First-principles data

According to LDA, tin(II) oxide in R-3m (lattice fixed to that of NiO) has a highest zone-center phonon frequency of the computed cell of 645.6 cm-1.